{"compound": "RhCo", "space_group": "I41/amd", "system": "(110) surface, 10.2 Å film", "method": "HSE12s", "magnetic moment [μB/atom]": 1.7}
{"compound": "tetragonal GeMnSc", "space_group": "P4/nmm, #129", "system": "(001) facet, thickness t = 6.7 Å", "method": "DFT-LDA", "magnetic moment [μB/atom]": 0.7}
{"compound": "trigonal Co₄IrNi₃", "space_group": "P3m1, #156", "system": "(112̄0) facet, thickness t = 5.1 Å", "method": "HSE06 hybrid DFT", "remark": "doubtful: the cells may be in different spin or electronic states, so their differences needn't come from the stated change", "magnetic moment [μB/atom]": 1.4}
{"compound": "Sr2CuP2O8", "space_group": "C2/m", "system": "(001) surface, 6.3 Å film", "method": "r²SCAN+D3(BJ)-ATM", "remark": "not the ground state", "magnetic moment [μB/atom]": 0.1}
{"compound": "triclinic CuGd₃O₆", "space_group": "P1̄, #2", "method": "HSE06 hybrid DFT", "magnetic moment [μB/atom]": 2.1}
{"compound": "CrTeSe4", "space_group": "P2/m", "method": "HSE06 hybrid DFT", "magnetic moment [μB/atom]": 0.4}
{"compound": "Cr2Ni5Rh", "space_group": "I4/mmm", "method": "OFR2", "magnetic moment [μB/atom]": 0.5}
{"compound": "monoclinic IrNa₂O₄", "space_group": "C2/m, #12", "method": "HSE06 hybrid DFT", "magnetic moment [μB/atom]": 0.1}
{"compound": "rhombohedral AgCu₅Ni", "space_group": "R3m, #160", "system": "(112̄0) facet, thickness t = 5.2 Å", "method": "DFT (PBEsol)", "magnetic moment [μB/atom]": 0.0}
{"compound": "monoclinic KO₃PdSm", "space_group": "C2/m, #12", "system": "(100) facet, thickness t = 6.3 Å", "method": "PBEsol+U+D3(BJ)-ATM", "magnetic moment [μB/atom]": 0.8}
{"compound": "monoclinic Co₄FeNi₈", "space_group": "C2/m, #12", "system": "(100) facet, thickness t = 3.9 Å", "method": "AM05", "magnetic moment [μB/atom]": 1.2}
{"compound": "orthorhombic AgSe₂Tm", "space_group": "P2₁2₁2₁, #19", "method": "DFT (PBEsol)", "magnetic moment [μB/atom]": 0.4}